First-principles data

When the (001) SrLaMgSbO6 surface in P21 is calculated with DFT (r2SCAN), the surface energy is 1.36 J/m2.

We ran DFT (r2SCAN) on the (110) YCu3Al4O12 surface in Im-3 (remark: may be polar) and found that its surface energy is 1.67 J/m2.

We ran r2SCAN+rVV10 on the (100) Cs4ZnSe3 surface in Pnma and found that its surface energy is 0.18 J/m2.

When the (01-12) CaInGe2Te4 surface in R-3m is calculated with DFT (r2SCAN) (remark: perhaps lowered by a distortion), the surface energy is 0.24 J/m2.

When the (011) ScHf8TiN12 surface in C2/m is calculated with DFT (LDA), the surface energy is 2.00 J/m2.

We ran DFT (r2SCAN) on the (100) Li7AgGa8Te16 surface in P-4 and found that its surface energy is 0.33 J/m2.

When the (21-31) ordered GeTe0.75Se0.25 surface in R3m is calculated with r2SCAN+rVV10, the surface energy is 0.44 J/m2.

We ran DFT (r2SCAN) on the (010) Nd2Ni2In surface in Cmmm (non-spin-polarized) and found that its surface energy is 1.10 J/m2.

When the (112) surface of Ba2CaB2N4 in C2/m is calculated with r2SCAN+rVV10 (remark: may be polar), the surface energy is 1.05 J/m2.

We ran r2SCAN+rVV10 on the (001) surface of LiCa2IBr2ClF in P-1 and found that its surface energy is 0.07 J/m2.

We ran DFT (r2SCAN) on the (100) surface of LiAl16Te8S16 in Cm (remark: perhaps lowered by a distortion) and found that its surface energy is 0.52 J/m2.

When the (110) orthorhombic CsPbBr3 surface is calculated with r2SCAN+rVV10, the surface energy is 0.28 J/m2.

When the (110) ScAlGeO5 surface in Pbam is calculated with DFT (r2SCAN), the surface energy is 1.28 J/m2.

When the (001) surface of LiBa2ScSi2 in P-4m2 is calculated with r2SCAN+rVV10, the surface energy is 0.40 J/m2.

When the (21-30) TiVMo surface in P3m1 is calculated with DFT (r2SCAN), the surface energy is 2.52 J/m2.

When the (331) Ba2CaH6 surface in Fm-3m is calculated with DFT (r2SCAN) (remark: perhaps lowered by a distortion), the surface energy is 0.15 J/m2.